When electrons in LaAgZnAs2 [P3m1] is calculated with HSE06+SOC, the 300 K Seebeck coefficient when doped to 1e+18 carriers per cubic centimeter is -504 μV K⁻¹, the 300 K Seebeck coefficient when doped to 1e+19 carriers per cubic centimeter is -308 μV K⁻¹, the 300 K Seebeck coefficient when doped to 1e+20 carriers per cubic centimeter is -135 μV K⁻¹ and the 300 K Seebeck coefficient when doped to 1e+21 carriers per cubic centimeter is -61 μV K⁻¹.

We ran r2SCAN+SOC on CB electrons in Y2SnSe4 [C2/m] (remark: The undoped crystal's own electrons and holes change the coefficient by 10 μV/K or more up to 10¹⁸ per cm³ at 900 K, and the second set's often at heavier doping and lower temperature too. Those values hang on the gap, and on giving electrons and holes the same relaxation time. r2SCAN usually makes a gap too narrow. HSE06 gives these bands a gap of 1.20 eV) and found that its 900 K Seebeck coefficient when doped to 1e+18 carriers per cubic centimeter is -552 μV K⁻¹, its 900 K Seebeck coefficient when doped to 1e+19 carriers per cubic centimeter is -478 μV K⁻¹, its 900 K Seebeck coefficient when doped to 1e+20 carriers per cubic centimeter is -284 μV K⁻¹ and its 900 K Seebeck coefficient when doped to 1e+21 carriers per cubic centimeter is -105 μV K⁻¹.

When P [P-3m1] is calculated with HSE06+SOC, the undoped electrical conductivity over relaxation time at 600 K is 0.0077 ×10¹⁸ per Ω m s and the undoped electrical conductivity over relaxation time at 900 K is 0.18 ×10¹⁸ per Ω m s.

We ran r2SCAN+rVV10 on Zn3Te2Se [Cc] (at a temperature of 300 K) and found that its upper cut-off frequency enclosing 50% of the integrated spectral thermal conductivity κ(ω) for 100 nm grains is 51 1/cm and its upper cut-off frequency enclosing 90% of the integrated spectral thermal conductivity κ(ω) for 100 nm grains is 99 1/cm.

When BaCa2Ti2H14 [I4/mmm] is calculated with r2SCAN meta-GGA, the εs is 11.9.

We ran r2SCAN meta-GGA on Pt (at a temperature of 600 K) and found that its median free path of the heat carriers is 3.6 nm, its median velocity of the phonons responsible for heat conduction is 1.9 km s⁻¹ and its median relaxation time of heat-carrying phonons is 1.6 ps.

When Rb2NaTmCl6 [Fm-3m] is calculated with r2SCAN and r2SCAN+rVV10 (remark: has imaginary modes), the optical permittivity ε_opt is 2.59, the refraction index is 1.61, the Δn is 0.000, the reflectance R (hν < Eg) is 0.055, the electronic dipole polarizability is 23.7 Å³ per formula unit and the highest infrared-active longitudinal optical mode frequency is 312 1/cm.

When GaAl4P5 [Imm2] is calculated with r2SCAN meta-GGA, the dω_max/dP is 6.0 cm-1/GPa, the Gruneisen parameter of the highest phonon mode is 1.19, the lowest mode Grüneisen constant from 50 cm-1 upwards is -1.1 and the bulk modulus (K) is 90 GPa.